Calculated properties

| compound | space group | system | functional | remark | result |
|---|---|---|---|---|---|
| amorphous multicomponent oxide with In, Ga and Zn cations in a mole ratio of 4:2:3 | - | O atom (bonded to 3 In and 1 Zn; 3.39 Å from the defect) at an O vacancy holding two H (charge +2; as one H on metal and a hydroxyl; the missing O was bonded to 3 In; nearest metals In at 2.0 Å, In at 2.2 Å, In at 2.2 Å, Ga at 3.0 Å and Zn at 3.1 Å) | r²SCAN | not checked against measurements; a learned potential made the glass; without the cell's charged background, about 0.2 eV higher per unit of positive charge; with the core hole its sign may differ | initial-state O 1s binding-energy shift (relative to its element's mean in the defect-free film) -0.10 eV; initial-state O 1s binding-energy shift (relative to the same atom without the defect) 0.18 eV |
| copper (Cu) | #225 | substitutional Ag-F pair (both on Cu sites), 108-site supercell, 2.82 Å apart, on lattice sites 2.53 Å apart, sharing no host neighbours | r²SCAN | this method missed its lab check on indium's pairs in Cu and Ag | binding energy (positive if they attract) 0.191 eV |
| 2D GeSe (monolayer, SnS prototype) | - | uniaxial strain ε = +2% (zigzag), other in-plane axis fixed, optimized from a polar initial guess | PBEsol with spin-orbit coupling | not checked against measurements | valence band maximum relative to the vacuum above (at 0.75 of the way from Γ to X) -4.539 eV; conduction band minimum relative to the vacuum above (at 0.80 of the way from Γ to X) -3.581 eV |
| interfacial Mg in the Rh(111)/SiO2(0001) coincidence interface (crystalline SiO2, α-quartz structure, O-terminated) | - | substituting for Rh 0.8 Å from the interface plane, towards the SiO2, one solute atom per 0.81 nm², matched at 13:4 surface cells, rotated by 13.9°, SiO2 strained by -1.5% and -1.5% | r²SCAN | not checked against measurements; an idealized interface, with no sites tried inside the SiO2; a lower, rearranged form isn't counted; the solute relaxes over 1 Å off that site | segregation energy from a substitutional site in bulk Rh (negative if bound) -2.60 eV |
| a-SiO2 surface at a coverage of 4.1 Si-CH3 nm⁻² | - | etch step (*O)2Si(CH3)2 + HF(g) + HF(g) → (*O)2SiF(CH3) + CH4(g) + HF(g) (HF replacing CH3, with a second HF as the proton's relay), cleavage of the 1.85 Å bond of the Si initially coordinated by O at 1.64 and 1.65 Å and C at 1.84 and 1.85 Å, cell area 1.45 nm² | r2SCAN+rVV10 | not checked against measurements; a better way to the gas may need less; may include the release of crowding strain; one patch of a glass that a learned potential made; one site of one small amorphous model | desorption energy of both gaseous products 0.58 eV |
| a-InGaZnO4:H_i | - | - | r²SCAN | a learned potential made the glass; not checked against measurements; the RPA puts such levels lower in energy | standard deviation over sites of the transition level (+1/-1, counting only the hydride at -1) 0.18 eV |
| gaseous RuH(PF3)3⁻ | - | singlet, anion of: hydridotris(trifluorophosphine)ruthenium | ωB97X-D3(BJ) | - | zero-point energy 1.042 eV |
| initially clean wurtzite ZnO(10-10) surface after adsorption of 4.5 H atoms per nm² | - | reaction H(g) → H(surface), in-plane supercell area: 1.34 nm2 | RPBE//r2SCAN+rVV10 | not checked against measurements | mean reaction energy (from zero up to this coverage) -2.45 eV |